Simulation summary

At the rSCAN level, Co2OS [P-6m2, No. 187] (at 10 GPa) shows an average vF of 2.262 10⁵ m/s.